H (interstitial) at the C54-TiSi<sub>2</sub> (113) twin GB (2.79 at./nm² of solute, a < b < c) was studied in r²SCAN, where its shortest H-Si contact equals 1.81 Å, its shortest H-Ti contact equals 1.84 Å, its Bader charge on the hydrogen solute equals -0.61 e and its segregation-induced normal expansion of the grain boundary, relative to the undecorated boundary equals 0.03 Å.